Relaxed structures from a DFT study of Si3H8 adsorbed on Ru/Si-terminated CsCl-type RuSi(110) precovered with 2.1 tmm per nm²

They can include metastable forms and reference structures, such as a clean host or a free molecule. Learned potentials proposed many of the starting structures, and made any amorphous part.

A slab (C8H20Ru32Si35), relaxed in rev-vdW-DF2 with the first 32 atoms held:
95
Lattice="10.1525 0 0 -3.3842 9.5719 0 0 0 25" pbc="T T F"
Ru 0.846 1.196 6
Si 3.384 1.196 6
Ru 5.922 1.196 6
Si 8.46 1.196 6
Si 0 3.59 6
Ru 2.538 3.59 6
Si 5.076 3.59 6
Ru 7.614 3.59 6
Ru -0.846 5.982 6
Si 1.692 5.982 6
Ru 4.23 5.982 6
Si 6.768 5.982 6
Si -1.692 8.375 6
Ru 0.846 8.375 6
Si 3.384 8.375 6
Ru 5.922 8.375 6
Si 0 0 8.072
Ru 2.538 0 8.072
Si 5.076 0 8.072
Ru 7.614 0 8.072
Ru -0.846 2.393 8.072
Si 1.692 2.393 8.072
Ru 4.23 2.393 8.072
Si 6.768 2.393 8.072
Si -1.692 4.786 8.072
Ru 0.846 4.786 8.072
Si 3.384 4.786 8.072
Ru 5.922 4.786 8.072
Ru -2.538 7.179 8.072
Si 0 7.179 8.072
Ru 2.538 7.179 8.072
Si 5.076 7.179 8.072
Ru 0.82 1.221 10.148
Ru 5.939 1.203 10.093
Si 8.451 1.183 10.131
Si 0.007 3.603 10.143
Ru 2.523 3.596 10.145
Ru 7.644 3.577 10.139
Ru 4.253 5.94 10.077
Ru -0.831 5.974 10.136
Si 1.718 6.017 10.139
Ru 0.803 8.393 10.098
Ru 5.928 8.396 10.082
Si 3.395 1.156 10.228
Si 5.061 3.573 10.202
Si 6.719 5.983 10.218
Si -1.701 8.359 10.205
Si 3.388 8.366 10.158
Si 1.699 2.38 12.133
Si 8.443 4.793 12.133
Ru 2.567 7.19 12.08
Ru 7.664 0.048 12.215
Ru 4.2 2.311 12.229
Si 6.688 2.397 12.151
Ru 5.903 4.736 12.215
Si 3.41 4.78 12.212
Ru 7.543 7.117 12.213
Si -0.024 7.206 12.205
Ru -0.902 9.548 12.234
Si 6.792 9.484 12.155
Ru 0.851 4.835 12.274
Ru -0.841 2.457 12.357
Si 1.773 9.489 12.646
Si 4.981 7.232 12.711
H 4.197 9.506 13.939
H 0.996 5.07 13.952
Si 8.506 1.294 14.273
Si 0.186 3.509 14.264
C 4.049 2.085 14.447
C 7.485 6.8 14.422
C 2.44 0.129 14.53
C 6.098 4.696 14.505
C 3.74 0.676 14.567
C 6.229 6.096 14.569
C 5.012 6.942 14.627
C 1.523 9.338 14.571
H 6.98 4.09 14.718
H -1.782 6.231 14.728
H 1.6 0.779 14.781
H 3.267 2.765 14.799
H 5.032 2.326 14.858
H 1.356 2.804 14.899
H 5.159 4.29 14.875
H -2.694 7.795 14.871
H 1.289 8.311 14.88
H -1.024 8.678 14.893
H 4.118 6.41 14.98
H 5.762 0.165 15.13
H 9.44 0.581 15.213
H 7.496 1.921 15.196
H 5.165 7.875 15.184
Si -0.6 4.199 16.39
H 8.167 4.724 16.546
H 0.357 5.251 16.864
H -0.444 3.004 17.276

A slab (C8H20Ru32Si35), relaxed in rev-vdW-DF2 with the first 32 atoms held:
95
Lattice="10.1525 0 0 -3.3842 9.5719 0 0 0 25" pbc="T T F"
Ru 0.846 1.196 6
Si 3.384 1.196 6
Ru 5.922 1.196 6
Si 8.46 1.196 6
Si 0 3.59 6
Ru 2.538 3.59 6
Si 5.076 3.59 6
Ru 7.614 3.59 6
Ru -0.846 5.982 6
Si 1.692 5.982 6
Ru 4.23 5.982 6
Si 6.768 5.982 6
Si -1.692 8.375 6
Ru 0.846 8.375 6
Si 3.384 8.375 6
Ru 5.922 8.375 6
Si 0 0 8.072
Ru 2.538 0 8.072
Si 5.076 0 8.072
Ru 7.614 0 8.072
Ru -0.846 2.393 8.072
Si 1.692 2.393 8.072
Ru 4.23 2.393 8.072
Si 6.768 2.393 8.072
Si -1.692 4.786 8.072
Ru 0.846 4.786 8.072
Si 3.384 4.786 8.072
Ru 5.922 4.786 8.072
Ru -2.538 7.179 8.072
Si 0 7.179 8.072
Ru 2.538 7.179 8.072
Si 5.076 7.179 8.072
Ru 0.822 1.221 10.147
Ru 5.939 1.204 10.093
Si 8.452 1.183 10.131
Si 0.007 3.604 10.143
Ru 2.524 3.596 10.145
Ru 7.645 3.577 10.139
Ru 4.254 5.94 10.078
Ru -0.831 5.974 10.136
Si 1.718 6.017 10.139
Ru 0.804 8.393 10.097
Ru 5.928 8.396 10.082
Si 3.396 1.156 10.228
Si 5.061 3.573 10.203
Si 6.72 5.983 10.218
Si -1.701 8.359 10.204
Si 3.388 8.367 10.158
Si 1.701 2.379 12.133
Si 8.444 4.792 12.133
Ru 2.567 7.19 12.08
Ru 7.663 0.05 12.215
Ru 4.2 2.311 12.23
Si 6.689 2.396 12.151
Ru 5.905 4.736 12.216
Si 3.41 4.78 12.213
Ru 7.544 7.118 12.213
Si -0.022 7.207 12.204
Ru -0.9 9.547 12.233
Si 6.792 9.484 12.154
Ru 0.85 4.837 12.274
Ru -0.836 2.455 12.357
Si 1.773 9.486 12.649
Si 4.984 7.232 12.709
H 4.198 9.505 13.939
H 0.985 5.074 13.954
Si 8.509 1.292 14.271
Si 0.194 3.505 14.262
C 4.057 2.083 14.449
C 7.49 6.799 14.422
C 2.445 0.129 14.528
C 6.103 4.695 14.507
C 3.745 0.674 14.57
C 6.234 6.095 14.568
C 5.016 6.941 14.625
C 1.526 9.334 14.575
H 6.985 4.09 14.721
H -1.778 6.229 14.726
H 1.606 0.78 14.778
H 3.277 2.764 14.803
H 5.042 2.322 14.858
H 1.369 2.804 14.891
H 5.164 4.289 14.878
H -2.689 7.794 14.872
H 1.29 8.307 14.883
H -1.022 8.679 14.892
H 4.122 6.41 14.979
H 5.767 0.158 15.132
H 9.443 0.577 15.21
H 7.5 1.92 15.196
H 5.17 7.875 15.181
Si -0.59 4.164 16.397
H 8.201 4.749 16.553
H 0.411 5.155 16.91
H -0.5 2.938 17.25

A slab (C8H20Ru32Si35), relaxed in rev-vdW-DF2 with the first 32 atoms held:
95
Lattice="10.1525 0 0 -3.3842 9.5719 0 0 0 25" pbc="T T F"
Ru 0.846 1.196 6
Si 3.384 1.196 6
Ru 5.922 1.196 6
Si 8.46 1.196 6
Si 0 3.59 6
Ru 2.538 3.59 6
Si 5.076 3.59 6
Ru 7.614 3.59 6
Ru -0.846 5.982 6
Si 1.692 5.982 6
Ru 4.23 5.982 6
Si 6.768 5.982 6
Si -1.692 8.375 6
Ru 0.846 8.375 6
Si 3.384 8.375 6
Ru 5.922 8.375 6
Si 0 0 8.072
Ru 2.538 0 8.072
Si 5.076 0 8.072
Ru 7.614 0 8.072
Ru -0.846 2.393 8.072
Si 1.692 2.393 8.072
Ru 4.23 2.393 8.072
Si 6.768 2.393 8.072
Si -1.692 4.786 8.072
Ru 0.846 4.786 8.072
Si 3.384 4.786 8.072
Ru 5.922 4.786 8.072
Ru -2.538 7.179 8.072
Si 0 7.179 8.072
Ru 2.538 7.179 8.072
Si 5.076 7.179 8.072
Ru 0.812 1.21 10.137
Ru 5.928 1.217 10.089
Si 8.446 1.199 10.122
Si 0.02 3.613 10.138
Ru 2.52 3.568 10.082
Ru 7.662 3.571 10.122
Ru -0.8 5.97 10.134
Ru 4.275 5.965 10.103
Ru 0.796 8.405 10.109
Si 3.349 8.392 10.141
Si 3.394 1.176 10.23
Si 5.029 3.593 10.211
Si 1.755 6.003 10.164
Si 6.752 5.964 10.169
Si -1.702 8.355 10.199
Ru 5.88 8.394 10.15
Si 0.039 0.004 12.129
Si 1.701 2.418 12.118
Si 6.663 2.391 12.142
Si 8.457 4.788 12.146
Ru 7.615 7.079 12.131
Ru 2.586 7.232 12.091
Ru 7.638 0.13 12.228
Ru 4.162 2.342 12.245
Ru 5.977 4.691 12.188
Si -0.008 7.206 12.189
Ru 0.951 4.824 12.252
Si 5.051 7.281 12.302
Ru -0.929 9.565 12.253
Ru -0.798 2.495 12.363
Si 3.429 4.825 12.746
Si 1.796 9.531 12.653
H 1.038 5.088 13.929
H 4.247 9.426 13.93
C 5.794 6.989 14.094
H 6.92 7.046 14.185
Si 8.485 1.302 14.266
Si 0.082 3.639 14.282
C 5.353 5.58 14.34
C 3.819 2.009 14.412
C 3.555 0.573 14.508
C 6.296 4.56 14.459
C 1.397 9.296 14.531
C 2.262 0.028 14.552
H 7.335 4.838 14.627
C 3.888 5.343 14.564
H 1.432 0.691 14.8
H 2.981 2.615 14.768
H 5.401 7.731 14.81
H 1.204 8.247 14.798
H 4.745 2.277 14.933
H 6.008 3.589 14.852
H 3.362 6.253 14.892
H -1.236 8.562 14.872
H 1.123 2.907 15.087
H 5.566 0.145 15.178
H 9.42 0.61 15.218
H 7.459 1.907 15.181
H 3.694 4.54 15.29
H -1.361 6.215 15.689
Si -0.75 4.909 16.097
H 0.472 5.223 16.908
H 8.429 4.188 16.974

A slab (C8H20Ru32Si35), relaxed in rev-vdW-DF2 with the first 32 atoms held:
95
Lattice="10.1525 0 0 -3.3842 9.5719 0 0 0 25" pbc="T T F"
Ru 0.846 1.196 6
Si 3.384 1.196 6
Ru 5.922 1.196 6
Si 8.46 1.196 6
Si 0 3.59 6
Ru 2.538 3.59 6
Si 5.076 3.59 6
Ru 7.614 3.59 6
Ru -0.846 5.982 6
Si 1.692 5.982 6
Ru 4.23 5.982 6
Si 6.768 5.982 6
Si -1.692 8.375 6
Ru 0.846 8.375 6
Si 3.384 8.375 6
Ru 5.922 8.375 6
Si 0 0 8.072
Ru 2.538 0 8.072
Si 5.076 0 8.072
Ru 7.614 0 8.072
Ru -0.846 2.393 8.072
Si 1.692 2.393 8.072
Ru 4.23 2.393 8.072
Si 6.768 2.393 8.072
Si -1.692 4.786 8.072
Ru 0.846 4.786 8.072
Si 3.384 4.786 8.072
Ru 5.922 4.786 8.072
Ru -2.538 7.179 8.072
Si 0 7.179 8.072
Ru 2.538 7.179 8.072
Si 5.076 7.179 8.072
Ru 4.258 5.963 10.015
Ru 5.934 1.21 10.128
Si 8.447 1.202 10.134
Si 0.011 3.61 10.147
Ru 2.515 3.573 10.091
Ru 7.624 3.602 10.133
Ru -0.782 5.961 10.117
Ru 5.911 8.428 10.056
Ru 0.809 1.223 10.15
Si 3.387 1.2 10.238
Si 5.029 3.624 10.224
Si 1.766 5.987 10.183
Si 6.716 6.004 10.173
Si -1.705 8.358 10.172
Ru 0.832 8.429 10.184
Si 3.421 8.352 10.167
Si 1.698 2.422 12.118
Ru 2.7 7.132 12.1
Ru 7.563 7.135 12.082
Si -0.058 7.168 12.15
Ru 7.709 0.043 12.215
Si 6.682 2.44 12.156
Ru 5.885 4.792 12.214
Si 8.38 4.811 12.176
Si 6.78 9.469 12.166
Ru 2.418 0.007 12.263
Ru 4.184 2.348 12.251
Ru 0.899 4.816 12.271
Ru 9.255 2.513 12.354
Si 1.81 9.481 12.415
Si 5.116 7.247 12.819
Si 3.374 4.779 12.902
H 0.915 5.101 13.938
H 4.095 9.545 13.921
Si 8.4 1.348 14.264
Si 0.05 3.59 14.275
C 1.392 9.114 14.29
C 3.56 0.41 14.373
C 3.855 1.848 14.37
H 1.187 8.055 14.506
C -1.125 9.475 14.535
C 6.034 4.757 14.552
H 3.019 2.426 14.773
H 5.922 3.701 14.799
H 7.023 5.167 14.753
C 4.949 5.615 14.841
C 5.13 7.062 14.797
H -1.255 8.427 14.813
H 1.471 0.58 14.872
H 4.788 2.077 14.904
C 3.579 5.103 14.852
H 1.119 2.855 15.043
H 2.194 9.475 14.953
H 7.339 1.97 15.128
H 6.116 7.407 15.139
H 2.84 5.832 15.207
H 9.312 0.68 15.257
H 4.318 7.63 15.266
H 3.468 4.151 15.386
H -1.424 6.127 15.644
Si -0.827 4.826 16.089
H 8.327 4.103 16.934
H 0.362 5.154 16.942

A slab (C8H20Ru32Si35), relaxed in rev-vdW-DF2 with the first 32 atoms held:
95
Lattice="10.1525 0 0 -3.3842 9.5719 0 0 0 25" pbc="T T F"
Ru 0.846 1.196 6
Si 3.384 1.196 6
Ru 5.922 1.196 6
Si 8.46 1.196 6
Si 0 3.59 6
Ru 2.538 3.59 6
Si 5.076 3.59 6
Ru 7.614 3.59 6
Ru -0.846 5.982 6
Si 1.692 5.982 6
Ru 4.23 5.982 6
Si 6.768 5.982 6
Si -1.692 8.375 6
Ru 0.846 8.375 6
Si 3.384 8.375 6
Ru 5.922 8.375 6
Si 0 0 8.072
Ru 2.538 0 8.072
Si 5.076 0 8.072
Ru 7.614 0 8.072
Ru -0.846 2.393 8.072
Si 1.692 2.393 8.072
Ru 4.23 2.393 8.072
Si 6.768 2.393 8.072
Si -1.692 4.786 8.072
Ru 0.846 4.786 8.072
Si 3.384 4.786 8.072
Ru 5.922 4.786 8.072
Ru -2.538 7.179 8.072
Si 0 7.179 8.072
Ru 2.538 7.179 8.072
Si 5.076 7.179 8.072
Ru 4.26 5.961 10.02
Ru 0.782 1.239 10.116
Si 8.451 1.183 10.14
Si 0.003 3.611 10.133
Ru 2.511 3.575 10.069
Ru 7.613 3.583 10.124
Ru -0.814 5.953 10.106
Ru 5.917 8.413 10.056
Ru 5.953 1.143 10.164
Si 3.365 1.189 10.196
Si 5.012 3.614 10.218
Si 1.743 5.974 10.184
Si 6.73 6.002 10.187
Si 3.428 8.311 10.179
Si -1.713 8.354 10.191
Ru 0.792 8.392 10.241
Si 1.712 2.413 12.125
Ru 4.167 2.396 12.145
Si 6.732 2.475 12.116
Ru 2.658 7.097 12.118
Ru 7.591 7.125 12.116
Si 6.763 9.478 12.136
Ru 2.334 0.072 12.211
Ru 0.886 4.742 12.205
Ru 5.887 4.78 12.214
Si 8.404 4.816 12.181
Si 1.861 9.548 12.241
Ru 4.354 9.534 12.254
Ru 9.221 2.48 12.35
Si -0.009 7.151 12.384
Si 3.354 4.735 12.849
Si 5.086 7.191 12.847
H 0.8 5.011 13.914
H 4.022 9.489 13.929
C 4.606 0.47 14.023
H 4.275 1.549 14.127
C 0.354 7.67 14.232
C 0.045 9.136 14.193
Si 8.401 1.288 14.259
Si 0.087 3.505 14.265
C 2.146 0.037 14.479
C 6.014 4.601 14.541
H 1.388 7.466 14.563
H 5.405 0.333 14.775
H 2 1.069 14.8
H 5.882 3.542 14.769
C 3.561 4.919 14.821
H 7.004 4.995 14.769
C 4.923 5.453 14.816
C 5.094 6.912 14.806
H -1.997 8.901 14.821
H 1.247 2.817 14.945
H -0.332 7.111 14.887
H 7.349 1.908 15.134
H 9.329 0.636 15.247
H 3.48 3.908 15.244
H 6.076 7.236 15.182
H 2.813 5.593 15.257
H 4.282 7.459 15.301
H -1.631 5.687 16.023
Si -0.798 4.462 16.24
H 8.551 3.493 17.047
H 0.39 4.877 17.054

A slab (C8H20Ru32Si35), relaxed in rev-vdW-DF2 with the first 32 atoms held:
95
Lattice="10.1525 0 0 -3.3842 9.5719 0 0 0 25" pbc="T T F"
Ru 0.846 1.196 6
Si 3.384 1.196 6
Ru 5.922 1.196 6
Si 8.46 1.196 6
Si 0 3.59 6
Ru 2.538 3.59 6
Si 5.076 3.59 6
Ru 7.614 3.59 6
Ru -0.846 5.982 6
Si 1.692 5.982 6
Ru 4.23 5.982 6
Si 6.768 5.982 6
Si -1.692 8.375 6
Ru 0.846 8.375 6
Si 3.384 8.375 6
Ru 5.922 8.375 6
Si 0 0 8.072
Ru 2.538 0 8.072
Si 5.076 0 8.072
Ru 7.614 0 8.072
Ru -0.846 2.393 8.072
Si 1.692 2.393 8.072
Ru 4.23 2.393 8.072
Si 6.768 2.393 8.072
Si -1.692 4.786 8.072
Ru 0.846 4.786 8.072
Si 3.384 4.786 8.072
Ru 5.922 4.786 8.072
Ru -2.538 7.179 8.072
Si 0 7.179 8.072
Ru 2.538 7.179 8.072
Si 5.076 7.179 8.072
Ru 0.823 1.212 10.135
Ru 5.933 1.21 10.097
Si 8.435 1.161 10.148
Si -0.005 3.582 10.108
Ru 2.511 3.596 10.136
Ru 7.637 3.571 10.136
Ru -0.833 5.959 10.135
Si 1.698 5.991 10.134
Ru 4.212 5.964 10.097
Ru 0.835 8.351 10.096
Ru 5.931 8.39 10.096
Si 3.433 1.178 10.23
Si 5.083 3.592 10.197
Si 6.734 6.022 10.23
Si -1.692 8.383 10.195
Si 3.372 8.358 10.183
Si 1.693 2.389 12.113
Si 8.457 4.787 12.113
Ru 2.554 0.038 12.214
Ru 4.22 2.409 12.226
Si 6.691 2.401 12.167
Si 3.477 4.775 12.161
Ru 5.957 4.81 12.215
Ru 2.482 7.098 12.242
Ru -2.524 7.177 12.224
Si -0.043 7.26 12.16
Si -3.348 9.504 12.166
Ru 4.194 9.523 12.225
Ru 9.263 2.325 12.314
Ru 0.793 4.717 12.317
Si 4.984 7.197 12.791
Si 1.741 9.493 12.792
H 2.55 7.202 13.965
H 4.165 9.474 13.953
Si -0.036 3.539 14.246
Si 8.498 1.241 14.276
Si 1.592 5.847 14.268
C 2.426 0.337 14.463
C 3.887 2.385 14.485
C 6.287 4.789 14.466
C 7.713 6.862 14.482
C 3.688 0.982 14.59
C 6.462 6.195 14.59
C 4.889 0.114 14.685
H 1.542 0.932 14.705
H 3.031 3.022 14.722
H 7.148 4.161 14.706
H -1.549 6.276 14.724
C 5.236 7.029 14.684
H 4.83 2.724 14.912
H 5.345 4.431 14.88
H -2.444 7.866 14.907
H -0.975 8.901 14.876
H 9.438 0.519 15.201
H 5.736 0.617 15.167
H 7.509 1.888 15.204
H 0.916 2.875 15.2
H -0.98 4.212 15.2
H 2.583 5.204 15.196
H 4.404 6.498 15.164
H 0.656 6.57 15.195
H 5.419 7.993 15.174
H 1.291 8.726 15.174

A slab (C8H20Ru32Si35), relaxed in rev-vdW-DF2 with the first 32 atoms held:
95
Lattice="10.1525 0 0 -3.3842 9.5719 0 0 0 27.5" pbc="T T F"
Ru 0.846 1.196 6
Si 3.384 1.196 6
Ru 5.922 1.196 6
Si 8.46 1.196 6
Si 0 3.59 6
Ru 2.538 3.59 6
Si 5.076 3.59 6
Ru 7.614 3.59 6
Ru -0.846 5.982 6
Si 1.692 5.982 6
Ru 4.23 5.982 6
Si 6.768 5.982 6
Si -1.692 8.375 6
Ru 0.846 8.375 6
Si 3.384 8.375 6
Ru 5.922 8.375 6
Si 0 0 8.072
Ru 2.538 0 8.072
Si 5.076 0 8.072
Ru 7.614 0 8.072
Ru -0.846 2.393 8.072
Si 1.692 2.393 8.072
Ru 4.23 2.393 8.072
Si 6.768 2.393 8.072
Si -1.692 4.786 8.072
Ru 0.846 4.786 8.072
Si 3.384 4.786 8.072
Ru 5.922 4.786 8.072
Ru -2.538 7.179 8.072
Si 0 7.179 8.072
Ru 2.538 7.179 8.072
Si 5.076 7.179 8.072
Ru 0.814 1.212 10.1
Ru 5.943 1.168 10.083
Ru 2.505 3.6 10.082
Ru 7.647 3.579 10.082
Ru -0.815 5.966 10.1
Ru 4.209 6.01 10.082
Ru 0.872 8.35 10.101
Ru 5.896 8.399 10.1
Si 3.382 1.193 10.163
Si 8.443 1.208 10.233
Si -0.001 3.589 10.212
Si 5.076 3.588 10.169
Si 1.709 5.971 10.233
Si 6.77 5.985 10.161
Si -1.693 8.375 10.174
Si 3.383 8.375 10.214
Ru 2.538 0 12.119
Ru 4.215 2.375 12.085
Ru 5.936 4.805 12.085
Ru 7.613 7.177 12.116
Si 5.08 0.002 12.238
Ru 7.625 0.006 12.218
Si 1.691 2.398 12.235
Ru 9.305 2.384 12.217
Si -1.691 4.782 12.234
Ru 0.849 4.798 12.218
Si -0.042 7.206 12.2
Ru 2.529 7.174 12.22
Si 5.072 7.179 12.234
Si -3.346 9.542 12.199
Si 6.685 2.45 12.554
Si 3.467 4.729 12.554
C 7.748 0.178 14.471
C 9.193 2.232 14.473
C 6.705 2.447 14.53
C 3.464 4.748 14.531
C 0.977 4.959 14.467
C 2.42 7.016 14.477
C 7.914 1.598 14.551
C 2.257 5.598 14.553
H -0.105 1.619 14.78
H 0.123 5.568 14.783
H 1.553 7.613 14.785
H 5.229 9.154 14.781
H 5.808 1.968 14.939
H -0.937 3.252 14.86
H 6.852 3.457 14.931
H 3.32 3.742 14.942
H 0.959 3.941 14.86
H 4.366 5.23 14.928
H 3.371 7.383 14.866
H 3.413 9.388 14.868
H -0.749 7.495 16.226
H -2.297 9.352 16.404
Si -1.703 8.194 17.14
H 5.499 0.1 17.447
H 7.353 7.245 17.503
H 3.988 1.985 17.593
Si 4.56 0.832 18.353
Si -0.546 8.963 19.033
H 5.335 1.364 19.514
H 0.035 7.804 19.78
H 1.903 0.114 19.951

A slab (C8H20Ru32Si35), relaxed in rev-vdW-DF2 with the first 32 atoms held:
95
Lattice="10.1525 0 0 -3.3842 9.5719 0 0 0 27.5" pbc="T T F"
Ru 0.846 1.196 6
Si 3.384 1.196 6
Ru 5.922 1.196 6
Si 8.46 1.196 6
Si 0 3.59 6
Ru 2.538 3.59 6
Si 5.076 3.59 6
Ru 7.614 3.59 6
Ru -0.846 5.982 6
Si 1.692 5.982 6
Ru 4.23 5.982 6
Si 6.768 5.982 6
Si -1.692 8.375 6
Ru 0.846 8.375 6
Si 3.384 8.375 6
Ru 5.922 8.375 6
Si 0 0 8.072
Ru 2.538 0 8.072
Si 5.076 0 8.072
Ru 7.614 0 8.072
Ru -0.846 2.393 8.072
Si 1.692 2.393 8.072
Ru 4.23 2.393 8.072
Si 6.768 2.393 8.072
Si -1.692 4.786 8.072
Ru 0.846 4.786 8.072
Si 3.384 4.786 8.072
Ru 5.922 4.786 8.072
Ru -2.538 7.179 8.072
Si 0 7.179 8.072
Ru 2.538 7.179 8.072
Si 5.076 7.179 8.072
Ru 0.811 1.207 10.082
Ru 5.956 1.188 10.081
Ru 2.52 3.619 10.078
Ru 7.647 3.574 10.101
Ru -0.82 5.958 10.1
Ru 4.206 6.007 10.1
Ru 0.868 8.347 10.084
Ru 5.891 8.392 10.101
Si 3.385 1.198 10.169
Si 8.46 1.197 10.217
Si 0.017 3.574 10.233
Si 5.079 3.593 10.162
Si 1.693 5.981 10.215
Si 6.769 5.984 10.174
Si -1.694 8.372 10.163
Si 3.366 8.386 10.234
Ru 4.244 2.413 12.087
Ru 5.923 4.786 12.117
Ru -2.536 7.18 12.118
Ru -0.86 9.555 12.085
Si 10.15 0.003 12.234
Si 6.767 2.386 12.237
Ru 9.302 2.401 12.222
Ru 0.835 4.769 12.217
Si 3.378 4.78 12.236
Si 8.419 4.814 12.2
Si 0.003 7.177 12.233
Ru 2.547 7.176 12.219
Si 5.117 7.15 12.2
Ru 4.221 9.556 12.22
Si 4.992 0.06 12.562
Si 1.781 2.334 12.573
C 4.992 0.01 14.535
C 1.73 2.326 14.545
C -0.758 2.552 14.488
C 0.701 4.596 14.462
C 2.658 7.316 14.48
C 4.095 9.376 14.468
C 0.523 3.176 14.558
C 2.816 8.733 14.553
H 8.54 3.17 14.786
H -0.16 5.203 14.763
H 3.527 6.722 14.785
H 4.949 8.767 14.784
H 7.492 0.82 14.868
H 1.577 1.313 14.937
H 9.364 1.53 14.867
H 1.651 4.952 14.864
H 1.706 6.945 14.862
H 0.705 9.096 14.924
H 5.137 1.01 14.962
H 2.621 2.801 14.972
H 7.773 5.252 16.247
H -0.766 6.896 17.002
Si -1.694 5.812 17.453
H 7.678 1.731 17.77
H 0.6 3.625 17.756
H 7.423 6.411 18.348
Si -0.544 4.111 18.592
Si 8.173 2.316 19.055
H 8.868 1.245 19.828
H 6.994 2.785 19.843
H 0.016 4.656 19.869

A slab (C8H12Ru32Si32), relaxed in rev-vdW-DF2 with the first 32 atoms held:
84
Lattice="10.1525 0 0 -3.3842 9.5719 0 0 0 25" pbc="T T F"
Ru 0.846 1.196 6
Si 3.384 1.196 6
Ru 5.922 1.196 6
Si 8.46 1.196 6
Si 0 3.59 6
Ru 2.538 3.59 6
Si 5.076 3.59 6
Ru 7.614 3.59 6
Ru -0.846 5.982 6
Si 1.692 5.982 6
Ru 4.23 5.982 6
Si 6.768 5.982 6
Si -1.692 8.375 6
Ru 0.846 8.375 6
Si 3.384 8.375 6
Ru 5.922 8.375 6
Si 0 0 8.072
Ru 2.538 0 8.072
Si 5.076 0 8.072
Ru 7.614 0 8.072
Ru -0.846 2.393 8.072
Si 1.692 2.393 8.072
Ru 4.23 2.393 8.072
Si 6.768 2.393 8.072
Si -1.692 4.786 8.072
Ru 0.846 4.786 8.072
Si 3.384 4.786 8.072
Ru 5.922 4.786 8.072
Ru -2.538 7.179 8.072
Si 0 7.179 8.072
Ru 2.538 7.179 8.072
Si 5.076 7.179 8.072
Ru 0.876 1.181 10.099
Ru 5.9 1.225 10.082
Ru 2.563 3.566 10.099
Ru 7.589 3.613 10.099
Ru -0.876 5.998 10.099
Ru 4.252 5.954 10.081
Ru 0.812 8.386 10.081
Ru 5.956 8.364 10.082
Si 3.4 1.185 10.231
Si 8.463 1.2 10.161
Si 0 3.59 10.174
Si 5.076 3.59 10.213
Si 1.689 5.979 10.161
Si 6.752 5.994 10.231
Si -1.692 8.375 10.213
Si 3.384 8.376 10.165
Ru 7.628 0.02 12.081
Ru -0.846 2.393 12.117
Ru 0.846 4.787 12.117
Ru 2.525 7.16 12.081
Ru 2.541 0.012 12.215
Si 1.652 2.422 12.199
Ru 4.218 2.389 12.215
Si 6.764 2.395 12.231
Si -1.652 4.758 12.199
Si 3.388 4.786 12.231
Ru 5.933 4.792 12.215
Si -0.001 7.183 12.231
Ru 7.614 7.167 12.215
Si -3.381 9.569 12.231
Si 4.994 7.24 12.543
Si 1.777 9.514 12.543
C 2.663 0.169 14.467
C 3.941 0.807 14.542
C 4.102 2.226 14.467
C 6.04 4.96 14.467
C 6.215 6.378 14.542
C 7.499 7.003 14.467
C 5.012 7.236 14.516
C 1.766 9.531 14.516
H 1.809 0.779 14.781
H 3.236 2.819 14.778
H 6.9 4.359 14.781
H -1.805 6.384 14.778
H 6.05 0.44 14.919
H 5.053 2.592 14.855
H 5.085 4.603 14.854
H 4.112 6.763 14.925
H -2.625 8.022 14.855
H 5.167 8.244 14.918
H 1.621 8.524 14.925
H -0.74 8.721 14.854
